DFT results

anion-substituted t-phase HfO2 (P42/nmc) with 1.56% N and 1.56% F on anion sites, σ = 0, Hf32O62NF supercell; r2SCAN+rVV10; mean bond length around N 2.111 Å